| formula | symmetry | case | method | remark | result |
|---|---|---|---|---|---|
| NaBiAlOsO6 | No. 146 | - | HSE06 | - | net magnetic moment 0.00 μB per atom |
| Ag2CdSiS4 | I-42m | - | r2SCAN+rVV10 | - | bulk modulus 68 GPa |
| LaSn3Si3 | P3 | - | r2SCAN | - | density 5.58 g/cm³; energy above competing phases 55 meV/atom; cohesive energy 4.22 eV/atom; states at Fermi level 0.36 per eV per atom |
| Cs2NiFeO4 | No. 17 | - | HSE06 | - | calculated band gap 3.23 eV |
| ScZrMn3Ga | No. 186 | double counting: fixed, bands: r2scan, kelvin: 600 | r2SCAN+DMFT at 600 K with a fixed double counting | - | magnetic ions' share of the states at the poorer edge of the gap by DMFT, taken as 0 if there is no gap or a wide band sets it 0.00 % |
| Y2CuHfO6 | No. 15 | - | r2SCAN | - | net magnetic moment 0.00 μB per atom |
| YBi2SbTe6 | No. 166 | - | r2SCAN+rVV10 | - | net magnetic moment 0.00 μB per atom |
| AgCu2PO4 | No. 2 | - | r2SCAN+rVV10 | - | density 5.86 g/cm³; energy above competing phases 45 meV/atom; cohesive energy 4.64 eV/atom; states at Fermi level 0.11 per eV per atom |
| Zr2Cr3Ni | No. 63 | - | r2SCAN | - | volume 15.9 Å³ per atom |
| CoNi2Cu2 | No. 166 | - | PBEsol | the magnetic order is undecided | largest atomic moment 1.71 μB; magnetisation 0.00 T; size of the spin polarisation at Fermi level 0.00 %; lead of parallel spins over the best other order -2 meV per magnetic atom |
| Mn4Si2B | I4/mmm | - | r2SCAN | - | largest atomic moment 3.44 μB; magnetisation 0.00 T; size of the spin polarisation at Fermi level 0.00 %; lead of parallel spins over the best other order -93 meV per magnetic atom |
| Mg3Be7H20 | P21 | - | r2SCANh | - | calculated band gap 5.67 eV |